We ran r2SCAN on K₂Li₂ZrSe₄ in C2/m and found that its electron occupation of the 3p subshell per potassium atom is 6.0, its band center ε_3p − E_VBM of occupied K states is -13.61 eV, its electron occupation of the 4d subshell per zirconium atom is 2.6, its electron occupation of the 4p subshell per selenium atom is 5.0 and its band center ε_4p − E_VBM of occupied Se states is -1.76 eV. We ran r2SCAN+U on CuHg(SeO₃)₂ in P2₁/c and found that its ΔH_f is -0.8 eV/atom. We ran r2SCAN+rVV10 on C₁₂H₈Br₂O₂S in C2/c and found that its E above hull is 268 meV per atom, its crystal binding energy relative to isolated atoms is 5.01 eV/atom and its calculated density is 2.05 g/cm^3. When YbAuSn in Imm2 is calculated with r2SCAN, the unscreened Drude plasma energy is 2.04 eV, the unscreened plasma energy (minimum over polarisation directions) is 1.52 eV, the energy of the lowest-lying plasmon is 13.00 eV, the total solar absorptance of an opaque surface is 44 %, the visible light transmittance of a 10 nm film is 22 % and the width of the hyperbolic frequency range is 0.00 eV. We ran HSE06 on DyTmAg₂Se₄ in Cmm2 (remark: 4f levels left out) and found that its theoretical bandgap energy is 1.8 eV. When MgRu₅Al₆ in Immm is calculated with r2SCAN, the average volume per atom is 14 Å^3/atom. We ran r2SCAN on ordered Hf₀.₅Zr₄.₅Sn in P4/mmm and found that its imaginary dielectric function ε_2 (interband only) at 0.5 eV is 90, its imaginary dielectric function ε_2 (interband only) at 0.75 eV is 74, its imaginary dielectric function ε_2 (interband only) at 1 eV is 53, its imaginary dielectric function ε_2 (interband only) at 1.25 eV is 39, its imaginary dielectric function ε_2 (interband only) at 1.5 eV is 28 and its imaginary dielectric function ε_2 (interband only) at 2 eV is 20. We ran r2SCAN on CuZrS₃ in P2₁/m and found that its average net Bader charge per Cu atom is 0.74 e, its average net Bader charge per Zr atom is 2.14 e and its average net Bader charge per S atom is -0.96 e. When HgPaSnI₆ in P3̄1c is calculated with r2SCAN+rVV10, the electric field gradient (EFG) V_zz at tin nuclei is -1.50 ×10²¹ V/m², the electric field gradient asymmetry η at the tin nucleus is 0.00, the electric field gradient (EFG) V_zz at iodine nuclei is -17.5 ×10²¹ V/m², the electric field gradient asymmetry η at the iodine nucleus is 0.83, the magnitude of the I quadrupole coupling constant is 291 MHz and the I NQR frequency ν_NQR (highest line) is 79.3 MHz. When ScPtGaAl in Amm2 is calculated with r2SCAN, the average volume per atom is 17 Å^3/atom. We ran r2SCAN+U on BaCuO₂ in P3₁21 and found that its E above hull is 86 meV per atom and its calculated density is 5.86 g/cm^3. We ran r2SCAN+rVV10 on NaZnSbSe₃ in P2₁/m and found that its magnitude of the Zn quadrupole coupling constant is 2.81 MHz, its Zn NQR frequency ν_NQR (highest line) is 0.824 MHz, its electric field gradient (EFG) V_zz at antimony nuclei is -17.4 ×10²¹ V/m², its electric field gradient asymmetry η at the antimony nucleus is 0.14, its magnitude of the Sb quadrupole coupling constant is 228 MHz and its Sb NQR frequency ν_NQR (highest line) is 68.1 MHz.